First-principles data

At the HSEsol level, K8Ag8Bi7InCl40 [P-1, No. 2] shows a theoretical band gap with SOC of 2.77 eV, a ρ of 3.53 g/cm^3 and a decomposition energy (negative if stable) of 15 meV per atom.

At the r2SCAN level, Li2CuAlO4 [P2/m] shows a shear modulus μ of 97 GPa and a Young's modulus of elasticity of 239 GPa.